When monoclinic ordered Ta$_{0.5}$Nb$_{1.5}$PN (space group Pm, No. 6) is calculated with r2SCAN (remark: doubtful: the cell and its end members may not have kept one structure), the energy of mixing from TaNb3N4 and TaNb3P4 in the Pmm2 structure is 161.9 meV/atom.